Crystal, Space group, System, Functional, Result, lab value
ZnO₂, "Pa3̄, no. 205", -, HSE06, theoretical direct band gap 4.534 eV; median photon energy of the optical transitions 11.96 eV, -
GaBN₂, "P4̄m2, no. 115", uniaxially strained by +1% along [110], B1WC, theoretical direct band gap 4.753 eV, -
post-aragonite CaCO3, Pmmn, -, HSE06, theoretical direct band gap 6.443 eV, -
Ga4BPAs4, Imm2, "+2% biaxial strain in the (100) plane, other dimensions held", PBEsol, theoretical direct band gap 0.146 eV, -
PbH₄, "C2/c, no. 15", -, DD-r2SCANH, theoretical direct band gap 6.115 eV, -
InF₃, "R3̄c, no. 167", under biaxial strain of -1.5% in the (0001) plane, PBE0@PBE, theoretical direct band gap 7.179 eV, unstrained InF3 (R-3c): band gap 8.2 eV
C₁₂H₈AuN₅O₃, "C2, no. 5", under biaxial strain of +0.75% in the (001) plane, r2SCANh, theoretical direct band gap 2.236 eV, -
K₃AsP₂, "C2/c, no. 15", "ε = +1.6% along [100], all other strain components zero", r2SCAN, theoretical direct band gap 0.740 eV, -